## surface-fluorinated monoclinic HfO2(001) bearing 7.6 bridging fluorine atoms per square nanometer, O atom (bonded to N, and to Hf of the surface) of intact adsorbed N2O, adsorbed at an areal density of 0.95/nm²
r2SCAN+rVV10 results
remark: one of several forms of this termination; the surface is metastable, as it has a lower form
d_O-N: 1.20 Å
r(O_ads–Hf_surf): 2.46 Å
height relative to the topmost heavy atom of the surface before adsorption: 1.1 Å